{"compound": "gas-phase reaction MoEt4 → MoEt3 + Et", "method": "a collision-limit estimate on CCSD(T)//PBE0-D3(BJ)", "remark": "not checked against measurements", "upper limit of log10 k∞ (k∞ in s⁻¹) at 200 °C": -7.0, "upper limit of log10 k∞ (k∞ in s⁻¹) at 300 °C": -2.2, "upper limit of log10 k∞ (k∞ in s⁻¹) at 400 °C": 1.1}
{"compound": "gas-phase reaction AlH3(NCMe) → AlH3 + MeCN", "system": "NCMe: acetonitrile", "method": "a collision-limit estimate on CCSD(T)//PBE0-D3(BJ)", "remark": "not checked against measurements", "upper limit of log10 k∞ (k∞ in s⁻¹) at 200 °C": 7.3, "upper limit of log10 k∞ (k∞ in s⁻¹) at 300 °C": 9.0, "upper limit of log10 k∞ (k∞ in s⁻¹) at 400 °C": 10.1}